Computed values

F/NH-terminated a-Si₃N₄ (4.3 F/nm², 4.3 NH/nm²), etch step (*N)2(*NH)SiF + H2O(g) → (*N)2SiF(OH)···*NH2 (H2O adding across the Si-N back bond (to *NH)), Si centre, starting bond lengths Si–F 1.59 Å, Si–N 1.69, 1.80 and 1.84 Å, surface area per cell 1.16 nm²
functional: HSE06-D3(BJ)//r2SCAN+rVV10
remark: not checked against measurements; one patch of a glass that a learned potential made; one site of one small amorphous model; the surface is metastable, as it has a lower form
adsorption energy E_ads before reaction (negative = exothermic): -0.61 eV

α-cristobalite SiO₂(101) with a single-silanol surface concentration of 4.9 × 10¹⁴ cm⁻², reaction O-H* + B(NMe2)3 → O-B(NMe2)2* + HNMe2 (first ligand exchange), 1.63 nm² supercell
functional: HSE06-D3(BJ)//r2SCAN+rVV10 with a ωB97M-V cluster correction
remark: not checked against measurements
adsorption energy E_ads of the reactant (negative = exothermic): -0.81 eV
reaction energy after byproduct desorption, relative to the separated reactants: -0.55 eV
ΔE (separated reactants → adsorbed products, before desorption): -0.77 eV
ΔE_des (gaseous product): 0.22 eV

Ge(100)-(2×1) with mixed SH/H termination, one SH and one H on every dimer, all SH on a common side of the row, etch step (*Ge)2(*GeH)Ge(SH) + H2O(g) → (*Ge)2(*GeH)Ge(OH) + H2S(g) (H2O replacing SH), Ge site with initial Ge–S 2.26 Å and Ge–Ge 2.45/2.46/2.50 Å, 1.28 nm² cell
functional: HSE06-D3(BJ)//r2SCAN+rVV10
remark: not checked against measurements
E_ads before reaction (negative = bound): -0.41 eV
reaction energy ΔE = E(separated products) − E(separated reactants): 0.66 eV
reaction energy from the separated reactants to the separated products, at the best site found: 0.57 eV
reaction energy before product desorption, relative to the separated reactants: 0.28 eV
E_des(product): 0.38 eV

H/Si(110) at a coverage of one H on every top-layer Si atom, etch step (*Si)(*SiH)2Si• + NF3(g) → (*Si)(*SiH)2SiF + NF2(g) (the dangling bond taking F from NF3), 1.25 nm² surface cell
functional: RPBE//r2SCAN+rVV10
remark: not checked against measurements
adsorption energy E_ads before reaction (negative = exothermic): 0.07 eV
reaction energy ΔEr (free reactants → free products): -2.98 eV
energy of the adsorbed products relative to the separated reactants: -2.93 eV
E_des of the gaseous product: -0.05 eV